Pca2_1 HfO2 (111) slab in vacuum (5 cation layers), slab at -3% equibiaxial strain, polar axis along [001], coverage of 1 OH⁻ (positive face) and 1 H⁺ (negative face) per 42 Å² | r2SCAN+rVV10 (remark: the same calculation in HSE06 missed its lab check; sensitive to the arrangement of H; the k-mesh can miss a band edge) | bulk-based ionization potential (IP) of the positive polar face 6.77 eV | E_vac − E_VBM(bulk) at the negative polar surface 6.73 eV
Pca2_1 Hf0.5Zr0.5O2 (111) slab in vacuum (5 cation layers), polar axis along c, alternating Hf and Zr planes, 6 H2O adsorbed per 45 Å² surface cell on each side | r2SCAN+rVV10 (remark: not checked against measurements; some molecules are loosely bound and turn easily; sensitive to the arrangement of H; the k-mesh can miss a band edge) | ionization potential of the positively poled surface 4.41 eV | ionization potential of the negatively polarized surface 7.16 eV | electron affinity E_vac − E_C on the side with positive bound polarization charge 1.08 eV | EA (negative polar face) 3.84 eV | calculated band-gap energy (counting any surface states) 3.3 eV
anatase TiO2 (100) (bulk I41/amd, free-standing slab, 12 cation layers), nothing adsorbed on either face | one-shot HSE06 on r2SCAN+rVV10 orbitals and geometries (remark: this method missed its lab check; the k-mesh can miss a band edge) | IE from the bulk valence band edge (higher-E_vac face) 8.12 eV | E_vac − E_VBM(bulk) on the side with the lower vacuum level 8.09 eV
a free-standing (101) film of 8 cation layers cut from polar orthorhombic (Pca21) ZrO2, polar axis c, with 3 HF taken up on each face per 37 Å² cell | one-shot HSE06 on r2SCAN+rVV10 orbitals and geometries (remark: not checked against measurements; it may have no barrier to the lower form; sensitive to the arrangement of H; only metastable; the k-mesh can miss a band edge) | ionization potential of the positively poled surface 6.09 eV | ionization potential of the negatively polarized surface 8.30 eV | electron affinity E_vac − E_C on the side with positive bound polarization charge 1.41 eV | EA (negative polar face) 3.62 eV | calculated band-gap energy (counting any surface states) 4.7 eV
6-cation-layer free-standing (0001) slab of hexagonal wurtzite AlN (P63mc), 2×2 in-plane cell, positive termination decorated with Cl⁻ and negative termination with H⁺, 2 of each per 33 Å² | one-shot HSE06 on r2SCAN+rVV10 orbitals and geometries (remark: this method missed its lab check; sensitive to the arrangement of H; the k-mesh can miss a band edge) | bulk-based ionization potential (IP) of the positive polar face 6.82 eV | E_vac − E_VBM(bulk) at the negative polar surface 7.91 eV